Calculated properties

| Formula | Space group | Functional | Remark | ΔH_mix relative to Fe2MnGeN (I4/mcm) and V2MnGeN (I4/mcm) [meV atom⁻¹] |
|---|---|---|---|---|
| orthorhombic VFe3Mn2Ge2N2 | Fmm2, orthorhombic | r²SCAN | doubtful: it includes the strain energy of another functional's geometry | -47.35 |